First-principles data

| formula | symmetry | theory | rms displacement along one axis at 0 K (Mg) [Å] | rms displacement along one axis at 0 K (Zr) [Å] | rms displacement along one axis at 0 K (H) [Å] | rms displacement along one axis at 0 K (P) [Å] | rms displacement along one axis at 0 K (O) [Å] |
|---|---|---|---|---|---|---|---|
| MgZr(PO4)2·4H2O | P-1 | r2SCAN | 0.054 | 0.034 | 0.150 | 0.040 | 0.065 |